DFT results

Compound	System	Functional	Average distance between the defect Na atom and 3 neighboring O atoms [Å]	Average distance between the defect F atom and 3 neighboring Zn atoms [Å]	Total spin moment m_spin [Bohr magnetons]
zincite (ZnO)	F–Na complex (FO–NaZn), charge state 0, Cs symmetry	DFT (r2SCAN)	2.172	2.111	0